Simulation summary

According to the study of a defect in DD-RSH-CAM (on r²SCAN's structures), a bromine monovacancy in Br3 Cl1 K2 Sr1 (P-4) has a donor ionization energy of the anion vacancy relative to the conduction band edge from DD-RSH-CAM of 1.30 eV, a DD-RSH-CAM acceptor ionisation energy of the defect, measured from the valence band edge of 6.80 eV and a min(ET − EV, EC − ET) for the deepest defect level in DD-RSH-CAM of 1.30 eV.